Simulation summary

CoNi2O4 spinel (space group No. 227) by PBE+U → theoretical Eg sampled on the k-grid (possibly larger than the full-zone gap, set to 0 when less than 0.1 eV) 0.00 eV
NaP2SbSe6 (space group No. 5) by r²SCAN+rVV10 → theoretical smallest direct gap 1.585 eV
HfZrSe4 (space group No. 125) by DFT (PBE) → theoretical band-gap energy 0.38 eV
NbW2MoSi8 (space group No. 10) by DFT (PBE) → theoretical band-gap energy 0.00 eV
ScCrInC (space group No. 187), using the ScNbInC cell parameters by DFT (PBEsol) → mean nearest-neighbour (NN) spacing 2.368 angstrom, mean distance between the chromium site and the 3 closest atoms 2.040 angstrom
Ta2NbN3 (space group No. 194) by DFT (PBEsol) → enthalpy of formation -1.16 eV/atom
copper(II) selenide (space group No. 194), NiAs-type starting geometry by PBE+D3(BJ) → mass density 7.202 g cm⁻³, mean nearest-neighbour (NN) spacing 2.559 angstrom, lattice constant a 3.814 angstrom, length of lattice vector c 5.217 angstrom, minimum distance from Cu to any other atom 2.559 angstrom [experiment: CuSe (klockmannite (α), P63/mmc): density 5.99 g/cm³]
Y2InN3 (space group No. 164) by mBJ → conduction-band effective mass 0.52 mₑ